1. As(NMe2)3 adsorbed on bare Cu(111), coverage 1.14 per nm², intact: vdW-DF2 d_min(As_ads-Cu_surf) 2.77 Å